First-principles data

Calculations on the (010) surface of Rh2SiGe in Pmc21 (12.9 Å film) with PBEsol yield a calculated energy band gap of 0.0 eV.

Calculations on a sheet of MoSeS with HSE06 yield an electron affinity of 3.7 eV.

With PBEsol, we obtain for the (11-20) surface of delafossite YCuO2 in R-3m (7.0 Å thick layer) an electron affinity of 1.9 eV.

With PBE, we obtain for a (110) film of AlNi (about 10 Å thick, with W for the outermost Al) a spin polarization around the Fermi energy of 13.92 %.

Calculations on P_O (next to 2 Si) in GeSiN2O in Cm (site fraction 1/6) with HSE06@PBE (remark: doubtful) yield a calculated largest spacing between adjacent energy levels near the Fermi level of 2.150 eV.

With PBE, we obtain for a (110) surface slab of CoTi (approx. thickness 12 Å, Pt instead of the outermost Ti) an electronic density of states near the Fermi level (within about 0.2 eV) of 0.809 states/eV per atom, a spin polarization around the Fermi energy of -48.16 % and a highest spin magnetic moment among all atomic sites of 1.326 Bohr magnetons.

Calculations on neutral V_Ag in LiMg3Ag4 in Im-3m (supercell size: 32 atoms, reference: pure elements) with PET-MAD-S 1.6 (machine-learned potential) yield an E_form of 0.7 eV.

Calculations on the (11-20) surface of InGaAlN3 in P3m1 (8.2 Å thick layer) with PBE yield a surface energy per unit area of 1.4 J/m^2.

Calculations on W2HfMoSe8 in P1 with GFN1-xTB (tight binding) (remark: doubtful: it relaxed to a cell whose proportions differ from the given one's by over 8%) yield a volume per atom of 20 Å³/atom.

Calculations on a (11-20) surface slab of CoPdNi (thickness ≈ 8 Å) with r2SCAN yield an electronic density of states near the Fermi level (within about 0.2 eV) of 0.810 states/eV per atom, a spin polarization around the Fermi energy of -67.07 % and a highest spin magnetic moment among all atomic sites of 2.167 Bohr magnetons.

With PBEsol, we obtain for the (110) surface of IrCuAl2 in P4/mmm (4.2 Å thick layer) a ⟨d_NN⟩ of 2.547 angstrom, a vertical distance between the film's topmost and bottommost nuclei of 2.151 angstrom and a minimum interatomic distance of 2.540 angstrom.

With PBEsol, we obtain for Zr2BC2 in Fmmm an electronic density of states near the Fermi level (within about 0.4 eV) of 0.317 states/eV per atom.

Calculations on the (11-20) surface of CuPt-ordered Al0.5Ga0.5As (6.0 Å thick layer) with PBEsol yield a surface energy per unit area of 0.8 J/m^2.

Calculations on the (100) surface of TiMo5 in P2/m (11.0 Å thick layer) with PBE yield a work function Φ of 3.8 eV.

Calculations on Se_Cl (site 2 of 3) in Li5AgCl6 in P-3m1 (site fraction 1/24) with r2SCAN yield a cell spin magnetic moment of 1 Bohr magnetons and a highest spin magnetic moment among all atomic sites of 0.311 Bohr magnetons.

Calculations on a two-dimensional crystal of ordered SnS1.5Se0.5 with HSE06 yield a valence band maximum below the vacuum level of 6.7 eV.